Computed values

chalcopyrite CdSiSb2 | LDA | formation energy from the elements: 0.13 eV per atom
VSnSSe3 [Pm, monoclinic], freestanding sheet, thickness 1 layer | LDA (remark: doubtful) | E_vac − E_F: 5.62 eV